* Zr2PdSi2 [C2/m]: r²SCAN elastic stiffness C46 6.2 GPa